| Crystal | System | Functional | Remark | Result |
|---|---|---|---|---|
| SnO2 (P42/mnm) with Br on 1.04% of the O sites (5.7×10²⁰ cm⁻³) | periodic array of neutral dopants, at the undoped r2SCAN lattice, site symmetry mm2, no spin-orbit coupling | r²SCAN | the same calculation in HSE06 missed its lab check; another form is close in energy, and other methods may prefer it | rigid-band blue shift of the absorption edge of the undoped host at the same electron density 1.027 eV; m*e,opt of the undoped host in the RBA at matched carrier density 0.344 mₑ; bare plasma frequency ωp of the pristine host under rigid-band n-type doping to the same carrier density 1.52 eV |
| InSb (F-43m) with C on 6.25% of the Sb sites (9.0×10²⁰ cm⁻³) | periodic array of neutral dopants, at the undoped r2SCAN+rVV10 lattice, no spin-orbit coupling | r²SCAN | the same calculation in HSE06 missed its lab check | Burstein–Moss shift ΔEBM (undoped host, rigid bands, same hole concentration) 0.615 eV; optical m* (undoped host, RBA, same hole density p) 0.400 mₑ; bare plasma frequency ωp of the pristine host under rigid-band p-type doping to the same carrier density 1.76 eV |